{"formula": "TiCs2F4Cl2", "sg": "C2/m", "xc": "DFT (PBEsol)", "εs": 6.1}
{"formula": "L12 YAl3", "xc": "WC", "DOS within ~0.2 eV of EF [states/eV per atom]": 0.307, "mean Fermi velocity ⟨vF⟩ [10⁵ m/s]": 7.890}
{"formula": "Nb5V", "sg": "Cmmm", "case": "pressure: 7.5 GPa", "xc": "MACE-MPA-0 (machine-learned potential)", "remark": "without LO-TO splitting", "highest Γ-point phonon frequency [1/cm]": 238}
{"formula": "LiAg2SbS4", "sg": "I-4", "case": "+1% uniaxial strain along [110]", "xc": "DFT (PBEsol)", "E(ε) − E(0) [meV per atom]": 0.319, "σ_uniaxial (tensile > 0) [GPa]": 0.450}
{"formula": "Al2InY4N7", "sg": "R3m", "xc": "HSE06 hybrid DFT", "calculated electronic band gap [eV]": 1.87}
{"formula": "Cs4AuBr3", "sg": "Cmmm", "xc": "GAM", "compression modulus [GPa]": 11}
{"formula": "GaInPSb", "sg": "Pmm2", "case": "+3% strain along [100], no Poisson relaxation", "xc": "r2SCAN meta-GGA", "E(ε) − E(0) [meV per atom]": 7.754, "σ_uniaxial (tensile > 0) [GPa]": 2.963}
{"formula": "W4SeS3Te4", "sg": "Cm", "xc": "DFT-LDA", "remark": "doubtful: it includes the strain energy of another functional's geometry", "ΔH_mix relative to WSeTe (Pm) and WSTe (Pm) [meV per atom]": 2.209}
{"formula": "Zn2Hg2SnTe5", "sg": "R3m", "xc": "PET-MAD-S 1.6 (machine-learned potential)", "remark": "without LO-TO splitting", "highest Γ-point phonon frequency [1/cm]": 175}
{"formula": "Sc2TeS2", "sg": "Cc", "xc": "HSE06 hybrid DFT", "remark": "doubtful", "effective mass of electrons [m₀]": 0.41}
{"formula": "Zn2Au2Pd", "sg": "R-3m", "case": "pressure: 1.5 GPa", "xc": "LAK", "DOS within ~0.2 eV of EF [states/eV per atom]": 0.211}
{"formula": "Si3C", "sg": "P3m1", "case": "at 10 GPa", "xc": "SCAN", "DOS within ~0.2 eV of EF [states/eV per atom]": 0.215, "mean Fermi velocity ⟨vF⟩ [10⁵ m/s]": 5.766}